Calculated properties

rhombohedral HfSiC2 (space group #160), (11-20)-oriented surface, 8.3 Å thick by GGA-PBE -> surface energy 1.45 J/m²
InAlPAs (space group R3m), (11-20) surface, 6.1 Å film by DFT-LDA -> surface energy 0.88 J/m²
SrGeTeS6 (space group P312), (11-20) surface, 9.5 Å film by GGA-PBE (remark: doubtful: the cells may differ in a second way, such as a distortion that only some of them made, so their differences needn't come from the stated change) -> surface energy -0.19 J/m²
HfVSe4 (space group P21/c), (001) surface, 11.9 Å film by GGA-PBEsol -> surface energy 0.66 J/m²
B20 rhodium monogermanide (space group #198), (001)-oriented surface, 9.7 Å thick by PET-OMat-S (machine-learned potential) -> surface energy 1.11 J/m²
AuCu (space group P-6m2), (11-20) surface, 5.7 Å film by GGA-PBE -> surface energy 0.97 J/m²
tetragonal barium dioxide (space group #139), (001)-oriented surface, 10.1 Å thick by LAK (remark: doubtful: it includes the strain energy of another functional's geometry) -> surface energy 0.38 J/m²
orthorhombic CoNiB2 (space group #26), (010)-oriented surface, 3.9 Å thick by PET-OMat-S (machine-learned potential) -> surface energy 2.29 J/m²